hexagonal Au5Sr in No. 191, no grain boundaries, completely diffuse surface scattering, orientation average
functional: PBEsol + a Boltzmann size-effect model
remark: not checked against measurements; its bulk resistivity comes from a calculation that missed its lab check
thin-film resistivity at 295 K and 5 nm thickness: 30.8 μΩ-cm
thin-film resistivity at 295 K and 10 nm thickness: 22.9 μΩ-cm
thin-film resistivity at 295 K and 20 nm thickness: 18.6 μΩ-cm
thin-film resistivity at 295 K and 50 nm thickness: 16.0 μΩ-cm

the gas-phase ion-pair formation e⁻ + InMeI2 → InI2⁻ + CH3⁺ + e⁻
functional: ωB97M-V//ωB97X-D3(BJ)
remark: not checked against measurements
reaction threshold energy from thermochemistry at 0 K: 8.99 eV

clean ruthenium (0001) surface, trichloro(cyclopentadienyl)hafnium adsorbed on a full inhibitor layer of acetylacetone (enol) (bound by Hacac → C5H7O2* + ½ H2; 2.5 per nm²), 1.57 nm² supercell
functional: transition-state theory on rev-vdW-DF2//r²SCAN+rVV10
remark: not checked against measurements; with estimated vibrations
activation energy for molecular desorption from the Arrhenius equation at 250 °C: 0.53 eV
log10 k_des (k_des in s⁻¹) for desorption of the intact molecule at 150 °C: 11.5
log10 k_des (k_des in s⁻¹) for desorption of the intact molecule at 250 °C: 12.7

SiHOC(CH3)(CHC(CH3)(O))* on Mo(321)
functional: rev-vdW-DF2
C–H bond distance in the adsorbate: 1.17 Å
O–Si bond distance in the adsorbate: 1.69 Å
Si–H bond distance in the adsorbate: 1.70 Å

InGaZnO4 in a low-density amorphous state at 5.24 g/cm³, O atom (bonded to 1 Ga and 2 Zn at 1.82 to 1.96 Å), defect-free, melt-quenched sample 3
functional: r2SCAN
remark: such values missed their lab check; a learned potential made the glass
¹⁷O quadrupolar coupling constant C_Q: 4.53 MHz
electric field gradient asymmetry parameter: 0.46

the reaction SiI3OH* → SiI2OH* + I* on Si-terminated tetragonal MoSi2(112)
functional: optB88-vdW//rev-vdW-DF2
remark: the same calculation in rev-vdW-DF2 missed its lab check
transition-state energy relative to the adsorbed reactant: 0.29 eV
transition-state energy relative to the gas-phase reactant: -0.63 eV

wurtzite Al0.75Sc0.25N with 4.17% of the anions replaced by As, stress-free, Al36Sc12N46As2 SQS supercell, one configuration
functional: HSE06
remark: this method missed its lab check
calculated E_gap (counting any defect levels): 3.62 eV

TiN (100), bare, reaction [C5H4N]* + Hf(NMe2)4 → NMe2* + [C5H4N]Hf(NMe2)3* (Hf(NMe2)4 = tetrakis(dimethylamido)hafnium) at a full inhibitor layer of pyridine (bound by pyridine → C5H4N* + ½ H2; 4.5 per nm²), 1.78 nm² supercell
functional: rev-vdW-DF2//r²SCAN+rVV10
remark: not checked against measurements; from a constrained structure, not a true saddle
E_TS relative to the separated reactants: 5.43 eV
activation energy from the adsorbed state: 6.00 eV

clean β-Si3N4(10-10) surface, 1.32 nm² surface cell
functional: r²SCAN+rVV10
E_v of the slab's upper half relative to E_vac: -5.14 eV
lowest unoccupied eigenvalue of the upper half of the slab, aligned to the vacuum level: -3.24 eV

clean C54 TiSi2(001) surface, C atom (bonded to 2 H, C and Ga, and to Ti of the surface) of intact adsorbed GaEt3, adsorbate coverage of 0.64 per nm²
functional: RPBE ΔSCF on r²SCAN+rVV10 geometries
remark: not checked against measurements; the thin slab distorts; the surface is metastable, as it has a lower form; at best metastable, as a reacted form is lower
core-level C 1s binding-energy shift (relative to C bonded to 2 H, C and Ga in gaseous GaEt3, after adding the adsorbate-free surface's work function): -1.67 eV

a regular Al-O bond near the interface of Al2O3 on Ga-terminated GaAs(001), 1.2 Å into the amorphous Al2O3 from interface 1, the upper cation-terminated (001) face of GaAs against Al2O3, total charge 0, reaction: Al-O + HF → Al-F + H-O
functional: RPBE
remark: one path at one site in one model; the bonds that change differ from those named; may include a change elsewhere in the stack; not checked against measurements
E_TS relative to neutral site + HF(g): 1.38 eV
ΔE_FS vs. neutral site + HF(g): -0.03 eV

OH-terminated amorphous SiO2 (4.1 OH nm⁻²), reaction O-[C5H13O2Si]* + RuCp2 → O-Ru(C5H5)* + [C5H13O2Si]C5H5 (RuCp2 = bis(cyclopentadienyl)ruthenium) at a full inhibitor layer of trimethoxy(propyl)silane (bound by Si(nPr)(OMe)3 + H* → SiC5H13O2* + CH4O; 2.8 per nm²), A = 1.45 nm², P = 10 Pa
functional: transition-state theory on ωB97M-V//r²SCAN+rVV10
remark: not checked against measurements; from a constrained structure, not a true saddle; one patch of a glass that a learned potential made; the slab has a lower form; with estimated vibrations
k_B T² d ln k/dT for the reaction from the adsorbed state at 250 °C: 5.26 eV
log10 of the first-order rate constant for reaction of the adsorbed species, in s⁻¹, at 250 °C: -39.1
log10 of the reaction probability per impingement at T = 250 °C: -51.0